According to DFT (r2SCAN), Ba6Au5P (space group Immm) has an electric field gradient V_zz at P of -0.33 ×10²¹ V/m² and an EFG asymmetry parameter η at the P site of 0.53. According to DFT (r2SCAN), Sr₆AgZn₅ (space group Cmmm, orthorhombic) has a volume of 29.3 Å³/atom. At the r2SCAN+rVV10 level, KSrInBr₆ (space group P3̄1c, trigonal) shows an energy above the hull (EAH) of 39 meV/atom, an E_coh of 3.27 eV/atom and a mass density of 3.73 g/cc. At the DFT (r2SCAN) level, Ba₂Sr₃Si₄ (space group P2₁/c, monoclinic) shows an elastic tensor component C44 of 27.8 GPa, an elastic tensor component C55 of 28.6 GPa, an elastic tensor component C66 of 29.9 GPa, an elastic tensor component C15 of -6.1 GPa, an elastic tensor component C25 of 1.8 GPa and an elastic tensor component C35 of -2.0 GPa. According to DFT (r2SCAN), CaZrTaIr₂ (space group I4̄m2, tetragonal) has a reflectivity at 450 nm of 40 %, a reflectivity at 550 nm of 38 %, a reflectivity at 633 nm of 44 % and a reflectivity at 650 nm of 44 %. At the DFT (r2SCAN) level, PrRhGe₃ (space group I4mm, tetragonal) shows a volume-normalised absorption cross-section of a small spherical particle in water over 400–700 nm of 12 μm²/μm³ and a volume-normalised absorption cross-section of a small spherical particle in water over 700–1350 nm of 4.0 μm²/μm³. According to DFT (r2SCAN), KSrRu2O8 (space group C2/m) has a volume of 16.9 Å³/atom. At the DFT (r2SCAN) level, BaPtCu₂ (space group R3m, rhombohedral) shows an electric field gradient V_zz at Ba of -15.8 ×10²¹ V/m², an EFG asymmetry parameter η at the Ba site of 0.00, an absolute value of the nuclear quadrupole coupling constant of barium of 90.0 MHz and a Ba NQR frequency ν_NQR (highest line) of 45.0 MHz. At the r2SCAN shifted to the HSE06 gap level, Ag₂BiSbSe₄ (space group Imma, orthorhombic) shows a n_a(589 nm) of 5.89, a refractive index n along [010] at λ = 589 nm of 6.13 and a refractive index n_c at 589 nm of 6.08. At the DFT (r2SCAN) level, NbReSi (space group Ima2) shows a volume-normalised absorption cross-section of a small spherical particle in water over 400–700 nm of 8.0 μm²/μm³ and a volume-normalised absorption cross-section of a small spherical particle in water over 700–1350 nm of 3.1 μm²/μm³. According to DFT (r2SCAN), Hf₂TiAgC (space group P4/mmm, tetragonal) has a n(Hf 5d) per atom summed over filled states of 3.0, a Hf 5d-band center vs. E_F (occupied states) of -2.33 eV, a n(Ti 3d) per atom summed over filled states of 2.8, a Ti 3d-band center vs. E_F (occupied states) of -1.79 eV, a n(Ag 4d) per atom summed over filled states of 9.6 and an Ag 4d-band center vs. E_F (occupied states) of -4.95 eV. At the DFT (r2SCAN) level, SrMg₇Zn₅ (space group Imm2, orthorhombic) shows an E_f of -0.13 eV/atom.